When a polar o-phase (Pca21) Hf0.5Zr0.5O2 (010) film with 6 layers of metal ions and vacuum on both sides (polar axis: c, cation order: alternating Hf/Zr planes, cell: 1×2, adsorbates: none) is calculated with r2SCAN+rVV10 (remark: not checked against measurements; it may have no barrier to the lower form; only metastable), the mean interplanar spacing of cation planes 1 and 2 over both film surfaces, indexed from each surface inwards is 2.264 Å, the mean interplanar spacing of cation planes 2 and 3 over both film surfaces, indexed from each surface inwards is 2.702 Å and the mean interplanar spacing of cation planes 3 and 4 over both film surfaces, indexed from each surface inwards is 2.327 Å. When a vacuum-separated ZrO2 (111) slab containing 2 cation layers and constructed from the monoclinic structure (space group P21/c) (lattice relaxed parallel to the surface, original as-cut areas, both faces bare) is calculated with r2SCAN+rVV10 (remark: not checked against measurements; the film left that phase as it relaxed, and what it became depends on the search), the mean interplanar spacing of cation planes 1 and 2 over both film surfaces, indexed from each surface inwards is 3.063 Å. We ran r2SCAN+rVV10 on a free-standing (110) film of 8 cation layers cut from monoclinic (P21/c) HfO2 (with 1 HF taken up on each face per 38 Å² cell) (remark: not checked against measurements) and found that its mean interplanar spacing of cation planes 1 and 2 over both film surfaces, indexed from each surface inwards is 1.385 Å, its mean interplanar spacing of cation planes 2 and 3 over both film surfaces, indexed from each surface inwards is 2.173 Å, its mean interplanar spacing of cation planes 3 and 4 over both film surfaces, indexed from each surface inwards is 1.473 Å and its mean interplanar spacing of cation planes 4 and 5 over both film surfaces, indexed from each surface inwards is 2.129 Å.